[r²SCAN] Ga3SiCN3 (Pm, monoclinic) (remark: signs depend on the cell's orientation): piezoelectric stress coefficient e11 = 0.70 C/m2, piezoelectric stress coefficient e12 = -0.32 C/m2, piezoelectric stress coefficient e13 = -0.35 C/m2, piezoelectric stress coefficient e15 = -0.03 C/m2, piezoelectric stress coefficient e24 = -0.12 C/m2, piezoelectric stress coefficient e26 = -0.20 C/m2
[r²SCAN] Cu2GeO3 (Cc) (remark: signs depend on the cell's orientation): piezoelectric stress coefficient e11 = 0.60 C/m2, piezoelectric stress coefficient e12 = 0.30 C/m2, piezoelectric stress coefficient e13 = 0.33 C/m2, piezoelectric stress coefficient e15 = -0.17 C/m2, piezoelectric stress coefficient e24 = -0.41 C/m2, piezoelectric stress coefficient e26 = 0.01 C/m2
[r²SCAN] beryllium ammonium phosphate (NH4BePO4) (Pna21, orthorhombic) (remark: signs depend on the cell's orientation): piezoelectric stress coefficient e15 = 0.15 C/m2, piezoelectric stress coefficient e24 = 0.20 C/m2, piezoelectric stress coefficient e31 = 0.19 C/m2, piezoelectric stress coefficient e32 = 0.35 C/m2, piezoelectric stress coefficient e33 = 0.06 C/m2
[r²SCAN+rVV10 and r²SCAN] BiInSe3 (R3m, rhombohedral) (remark: signs depend on the cell's orientation): piezoelectric stress coefficient e15 = -0.95 C/m2, piezoelectric stress coefficient e22 = -1.91 C/m2, piezoelectric stress coefficient e31 = -0.35 C/m2, piezoelectric stress coefficient e33 = -0.31 C/m2
[r²SCAN] K2ZnP4O12 (Cc, monoclinic) (remark: signs depend on the cell's orientation): piezoelectric stress coefficient e31 = 0.05 C/m2, piezoelectric stress coefficient e32 = 0.00 C/m2, piezoelectric stress coefficient e33 = -0.17 C/m2, piezoelectric stress coefficient e35 = 0.15 C/m2
[r²SCAN+rVV10 and r²SCAN] Ag2CdSnSe2S2 (C2, monoclinic) (remark: signs depend on the cell's orientation): piezoelectric stress coefficient e34 = -0.22 C/m2, piezoelectric stress coefficient e36 = -0.21 C/m2
[r²SCAN+U and HSE06] MgCr2O6 (Amm2, orthorhombic) (remark: signs depend on the cell's orientation): piezoelectric stress coefficient e15 = -0.04 C/m2, piezoelectric stress coefficient e24 = -0.14 C/m2, piezoelectric stress coefficient e31 = 0.03 C/m2, piezoelectric stress coefficient e32 = -0.19 C/m2, piezoelectric stress coefficient e33 = 0.31 C/m2
[r²SCAN+rVV10 and PBEsol+U] FeIn2TeSe3 (P1) (remark: signs depend on the cell's orientation): piezoelectric stress coefficient e31 = -0.02 C/m2, piezoelectric stress coefficient e32 = 0.02 C/m2, piezoelectric stress coefficient e33 = 0.01 C/m2, piezoelectric stress coefficient e34 = -0.02 C/m2, piezoelectric stress coefficient e35 = -0.03 C/m2, piezoelectric stress coefficient e36 = 0.19 C/m2
[PBEsol+U] ScSnMoO6 (P42nm) (remark: signs depend on the cell's orientation): piezoelectric stress coefficient e15 = 0.18 C/m2, piezoelectric stress coefficient e31 = -0.18 C/m2, piezoelectric stress coefficient e33 = -0.70 C/m2
[r²SCAN+U and HSE06] FeIn(AsO4)2 (I-4m2, tetragonal) (remark: signs depend on the cell's orientation): piezoelectric stress coefficient e15 = -0.49 C/m2, piezoelectric stress coefficient e31 = 0.27 C/m2
[r²SCAN] CaLaAl3O7 (Cmm2) (remark: signs depend on the cell's orientation): piezoelectric stress coefficient e15 = 0.26 C/m2, piezoelectric stress coefficient e24 = -0.58 C/m2, piezoelectric stress coefficient e31 = 0.01 C/m2, piezoelectric stress coefficient e32 = 0.04 C/m2, piezoelectric stress coefficient e33 = 0.04 C/m2
[r²SCAN] CuAl5Se8 (C2, monoclinic) (remark: signs depend on the cell's orientation): piezoelectric stress coefficient e34 = -0.07 C/m2, piezoelectric stress coefficient e36 = 0.01 C/m2
[r²SCAN] Al2CTe (I-42d, tetragonal) (remark: signs depend on the cell's orientation): piezoelectric stress coefficient e14 = 0.14 C/m2, piezoelectric stress coefficient e36 = 0.28 C/m2
[r²SCAN] (H3O)LiSO4 (Pna21) (remark: signs depend on the cell's orientation): piezoelectric stress coefficient e15 = 0.12 C/m2, piezoelectric stress coefficient e24 = -0.01 C/m2, piezoelectric stress coefficient e31 = -0.13 C/m2, piezoelectric stress coefficient e32 = -0.16 C/m2, piezoelectric stress coefficient e33 = -0.13 C/m2
[r²SCAN+U and HSE06] SrCaMnGaO5 (C2, monoclinic) (remark: signs depend on the cell's orientation): piezoelectric stress coefficient e14 = -0.09 C/m2, piezoelectric stress coefficient e16 = -0.27 C/m2, piezoelectric stress coefficient e21 = -0.33 C/m2, piezoelectric stress coefficient e22 = 0.95 C/m2, piezoelectric stress coefficient e23 = -0.11 C/m2, piezoelectric stress coefficient e25 = -0.14 C/m2
[r²SCAN+rVV10 and r²SCAN] MgHgCd2S4 (I-42m, tetragonal) (remark: signs depend on the cell's orientation): piezoelectric stress coefficient e14 = 0.40 C/m2, piezoelectric stress coefficient e36 = 0.41 C/m2
[r²SCAN+rVV10 and r²SCAN] BaAg2HfSe4 (I222, orthorhombic) (remark: signs depend on the cell's orientation): piezoelectric stress coefficient e14 = 0.12 C/m2, piezoelectric stress coefficient e25 = 0.29 C/m2, piezoelectric stress coefficient e36 = 0.18 C/m2
[r²SCAN] Ba3Zn5In2O11 (F-43m, cubic) (remark: signs depend on the cell's orientation): piezoelectric stress coefficient e14 = 0.40 C/m2
[r²SCAN+U and HSE06] CrGeSbO6 (P42nm, tetragonal) (remark: signs depend on the cell's orientation): piezoelectric stress coefficient e15 = -0.03 C/m2, piezoelectric stress coefficient e31 = 0.00 C/m2, piezoelectric stress coefficient e33 = -0.01 C/m2
[r²SCAN and PBEsol+U] silver chromium diselenide (AgCrSe2) (R3m, rhombohedral) (remark: signs depend on the cell's orientation): piezoelectric stress coefficient e15 = 0.01 C/m2, piezoelectric stress coefficient e22 = -0.15 C/m2, piezoelectric stress coefficient e31 = 0.00 C/m2, piezoelectric stress coefficient e33 = -0.24 C/m2
[r²SCAN+rVV10 and r²SCAN] indium sesquiselenide (In2Se3) (Cc, monoclinic) (remark: signs depend on the cell's orientation): piezoelectric stress coefficient e31 = -0.09 C/m2, piezoelectric stress coefficient e32 = -0.12 C/m2, piezoelectric stress coefficient e33 = 0.19 C/m2, piezoelectric stress coefficient e35 = 0.02 C/m2
[r²SCAN+U and HSE06] CaFe2Si4O12 (C2) (remark: signs depend on the cell's orientation): piezoelectric stress coefficient e34 = -0.07 C/m2, piezoelectric stress coefficient e36 = 0.15 C/m2
[r²SCAN] trisilver phosphate (Ag3PO4) (Pmn21, orthorhombic) (remark: signs depend on the cell's orientation): piezoelectric stress coefficient e15 = 0.03 C/m2, piezoelectric stress coefficient e24 = 0.34 C/m2, piezoelectric stress coefficient e31 = 0.44 C/m2, piezoelectric stress coefficient e32 = 0.71 C/m2, piezoelectric stress coefficient e33 = -0.40 C/m2
[r²SCAN] Sr4Zr4O11 (P1, triclinic) (remark: signs depend on the cell's orientation): piezoelectric stress coefficient e21 = 0.27 C/m2, piezoelectric stress coefficient e22 = 0.61 C/m2, piezoelectric stress coefficient e23 = 0.16 C/m2, piezoelectric stress coefficient e24 = -0.25 C/m2, piezoelectric stress coefficient e25 = -0.10 C/m2, piezoelectric stress coefficient e26 = 0.24 C/m2